First-principles data

Formula  Symmetry  System  Method  Remark  Result
Zr4InN3  P63/mmc  C substituting for N (C_N) (site 2 of 2), site fraction 1/18  DFT-PBEsol  -  energy of substitution 1.61 eV
Na3ScF6  P21/c  Cd substituting for Sc, 1 in 4  DFT-HSE06  doubtful: it includes the strain energy of another functional's geometry  energy of substitution 11.19 eV
Ti3Nb2C2N3  I4/mmm  -  DFT-PBEsol  without LO-TO splitting  ω_max(Γ) 659 1/cm
Co3Ag2Cu3  Cm  neutral vacant Cu site (Va_Cu) (next to 2 Ag, 6 Co and 4 Cu), relative to the pure elements, supercell of 24 atoms  PET-OMat-S (machine-learned potential)  -  defect formation energy 1.17 eV
SbTeSe  C2/m  (100) surface, 6.3 Å film  MS2  -  WF 5.35 eV
MnGaGe  I4/mmm  (001)-oriented surface, film thickness 23.0 Å  DFT-PBEsol  -  density of states within about 0.2 eV of the Fermi energy 0.650 states/eV per atom; spin polarisation near the Fermi level -39.64 %; maximum atom-resolved spin moment 2.029 μ_B
SrCuGe3  Fmm2  -  DFT-HSE06  -  theoretical band gap Eg 0.00 eV
Rb4GaI5  I4  (100)-oriented surface, film thickness 5.6 Å  WC  -  theoretical direct gap Eg,dir 2.906 eV
AgAlS2  P3m1  Sn substituting for Al (Sn_Al), site fraction 1/9  DFT-r2SCAN  -  energy of substitution 2.83 eV
Rh5Sn7  I4mm  -  HISS  -  density of states within about 0.4 eV of the Fermi energy 0.289 states/eV per atom
Ti6PtTe2  P-62m  -  r2SCAN+SOC  -  density of states within about 0.4 eV of the Fermi energy 0.750 states/eV per atom
rutile GeO2  P42/mnm  Rh substituting for Ge (Rh_Ge), site fraction 1/8  DFT (LDA)  -  net μ_spin per cell 1 μ_B
Ga6AlAs5Sb2  P1  Se substituting for Sb (next to 3 Al and 1 Ga), 1 in 6  r2SCAN+SOC  doubtful: it includes the strain energy of another functional's geometry  energy of substitution -0.68 eV
CsRbH2Br4  I422  -  DFT-r2SCAN  doubtful  hole eff. mass (directional harmonic avg.) 1.230 m0
Co2AgAl  P-6m2  Pb substituting for Ag (Pb_Ag), site fraction 1/9  DFT-PBEsol  -  energy of substitution 0.28 eV
WTi5C4Si2  P3m1  Ge substituting for Si (next to 6 Ti), 1 in 8  r2SCAN+SOC  -  density of states within about 0.4 eV of the Fermi energy 0.295 states/eV per atom
I  P2/c  neutral I vacancy (site 1 of 2), 32-atom cell, from the pure elements  r2SCAN+D3(BJ)  doubtful: it includes the strain energy of another functional's geometry  defect formation energy 0.69 eV
Pd5Sn  -  (110) slab, roughly 9 Å in thickness, a {111} face of the cubic parent, outermost palladium substituted with platinum  DFT-r2SCAN  -  WF 5.37 eV
CoPt  R3m  Ni substituting for Co (Ni_Co) (site 3 of 4), Ni doping level: 25%  DFT (LDA)  -  density of states within about 0.4 eV of the Fermi energy 1.276 states/eV per atom; spin polarisation near the Fermi level -46.37 %; net μ_spin per cell 6.851 μ_B; maximum atom-resolved spin moment 1.812 μ_B
PdAu2Sn2  C2/c  (001)-oriented surface, film thickness 6.6 Å  rev-vdW-DF2  doubtful: it includes the strain energy of another functional's geometry  surface energy per unit area 0.75 J/m²
MgTi4InC2  P-6m2  neutral Ti-on-In antisite, 32-atom cell, from the pure elements  TM  doubtful: it includes the strain energy of another functional's geometry  defect formation energy 1.25 eV
Nb2WSiGe  Pmc21  -  rev-vdW-DF2  doubtful: it includes the strain energy of another functional's geometry  formation energy from the elements -0.26 eV per atom
HfZrN2  Pmmn  -  MACE-MPA-0 (machine-learned potential)  -  K0 250 GPa
VIr5  Cmmm  -  MACE-MPA-0 (machine-learned potential)  -  formation energy from the elements -0.31 eV per atom